We ran DFT-r2SCAN on LaCuOTe (lanthanum copper oxytelluride) in P4/nmm, #129 and found that its theoretical band gap is 1.51 eV. In experiments on it, the band gap is 2.4 eV (indirect).

We ran CHGNet 0.3.0 (machine-learned potential) on LaLuAl₂O₆ in R3, #146 and found that its volume is 10.8 Å³/atom.

When KBaH3 in Pm-3m is calculated with SevenNet-0 (machine-learned potential), the volume is 20.6 Å³/atom.

When Cd2In2O5 in P-3m1 (at 4 GPa) is calculated with rev-vdW-DF2, the lattice constant a is 3.331 Å, the lattice constant c is 12.10 Å, the density is 7.635 g/cm³, the mean distance to the nearest neighbour is 2.232 Å and the mean distance from the In site to its 3 nearest neighbours is 2.080 Å.

We ran DFT-r2SCAN on LaScB₂O₆ in R3̄, #148 and found that its volume is 11.8 Å³/atom.

When α-diplatinum silicide ((001) in-plane biaxial strain of +1%, no out-of-plane cell relaxation) is calculated with DFT-r2SCAN, the theoretical band gap is 0.00 eV.

When Sc2YGa3N6 in Pm is calculated with DFT-PBEsol, the volume is 10.9 Å³/atom.

When Mg2AlTaO6 in Fm-3m is calculated with r²SCAN+rVV10, the mean electron effective mass is 0.34 m_e.

We ran RPBE on AuCuFe₂As₂ in P4̄m2, #115 and found that its net magnetic moment is 0.81 μB/atom.

When tetragonal zircon bismuth orthovanadate (under uniaxial strain of +2.4% in the [110] direction) is calculated with DFT-PBE, the mean transverse strain is -1.014 %.

When a 2D sheet of W₂MoS₃Se₃ (biaxially strained in plane by +2%) is calculated with PBE0@PBE, the theoretical band gap is 2.53 eV.

We ran PBE+D3 on In₂Ga₃AlN₆ in Pm, #6 (biaxially strained by -1.5% in the (001) plane) and found that its theoretical band gap is 0.53 eV.